Calculated properties

Formula & Symmetry & Case & Theory & Result \\
\hline
Rb$_{4}$AuI$_{3}$ & No. 65 & neutral $\mathrm{V_{I}}$ defect & r2SCANh & net moment change per monovacancy (ΔM$_{vac}$) 1 μ_B \\
MgIn$_{2}$N$_{2}$ & No. 194 & - & r²SCAN & bulk elastic modulus 115 GPa \\